Computed values

Crystal, Symmetry, Case, Theory, Result
cadmium diphosphide, No. 98, "S-for-P substitution (S_P), 1/16 substitution", DFT (r2SCAN), lattice parameter a 7.734 angstrom; unit cell dimension c 4.568 angstrom; average distance from the dopant site to its 2 nearest neighbors 2.180 angstrom; ΔV/V (per-atom volumes) 1.368 %
In3P2As, No. 119, -, DFT (PBE), lattice parameter a 4.270 angstrom; unit cell dimension c 18.08 angstrom; density ρ 4.850 g/cm³; mean distance to the closest neighbouring atom 2.603 angstrom; closest atom–atom distance 2.592 angstrom
ZrMoS4, No. 59, -, PBE+D3(BJ), lattice parameter a 3.317 angstrom; b-axis length 11.75 angstrom; unit cell dimension c 5.861 angstrom; density ρ 4.585 g/cm³; mean distance to the closest neighbouring atom 2.442 angstrom; avg. interlayer spacing 5.876 angstrom
ordered Mg0.2Zn0.8O, No. 8, "N-for-O substitution (N_O) (site 5 of 5), 20% N doping", DFT (r2SCAN), lattice parameter a 10.71 angstrom; b-axis length 3.147 angstrom; unit cell dimension c 7.955 angstrom; average distance from the dopant site to its 4 nearest neighbors 1.962 angstrom; ΔV/V (per-atom volumes) -0.423 %